We ran HSE06 on CuInSTe in I2<sub>1</sub>2<sub>1</sub>2<sub>1</sub> and found that its calculated E<sub>gap</sub> is 0.80 eV.
We ran PBEsol+DMFT on LaTiPt2Ga in I-4m2 and found that its calculated E<sub>gap</sub> is 0.00 eV.
When HfS in I4<sub>1</sub>md ((001) in-plane biaxial strain of -2%) is calculated with HSE06, the calculated E<sub>gap</sub> is 0.16 eV.
We ran AM05 on 2H-SiGe (P = 1 GPa) and found that its calculated E<sub>gap</sub> is 0.46 eV. Experiment gives Si0.5Ge0.5 (alloy, amorphous) an optical gap of 1.45 eV (film, hydrogenated a-Si,Ge:H, about 50 at.% Ge, glow discharge, Tauc plot).
When B3 MgSe ((110) in-plane biaxial strain of +2%) is calculated with LDA, the calculated E<sub>gap</sub> is 2.31 eV. When unstrained MgSe (zincblende, F-43m) is measured, the band gap is 4.0 eV.
We ran HISS on Ca<sub>4</sub>ZnHg<sub>3</sub>As<sub>4</sub> in P1 and found that its calculated E<sub>gap</sub> is 0.95 eV.
When double perovskite Sr<sub>2</sub>AlNbO<sub>6</sub> is calculated with evGW@r²SCAN, the calculated E<sub>gap</sub> is 5.51 eV.
We ran HISS on Mo<sub>2</sub>WRu<sub>3</sub>Ni<sub>6</sub> in C2/m ((001) in-plane biaxial strain of -1.2%) and found that its calculated E<sub>gap</sub> is 0.00 eV.